orthorhombic Cd<sub>3</sub>SSe<sub>2</sub> in #71, (0 0 1) slab, t<sub>film</sub> = 17.7 Å by DFT (r2SCAN) => work function 5.15 eV
rhombohedral AlIn<sub>2</sub>GaO<sub>6</sub> in #146 by MACE-MPA-0 (machine-learned potential) => bulk modulus 180 GPa